compound; space group; system; functional; calculated min. direct gap [eV]
ScInN2; Pmmn; at 4 GPa; DD-RSH-CAM; 3.233